DFT results

Formula, Space group, Case, Method, Remark, Fermi contact hyperfine coupling a_iso of ¹⁷O [MHz], A_dip(¹⁷O) (A∥ = A_iso + 2A_dip) [MHz]
monoclinic hafnium dioxide, P21/c, "In replacing Hf neighboring In replacing Hf (In_Hf–In_Hf), charge -1, spin 1/2, about C1 symmetry, nucleus: O with 2 Hf at 2.01 to 2.13 Å and 1 In at 2.11 Å, 2.78 Å from the atom with the most spin", r2SCAN on HSE06 geometries, this charge is never the stable one; in a test radical the isotropic part was over 25% off the all-electron value, -13.1, -10.8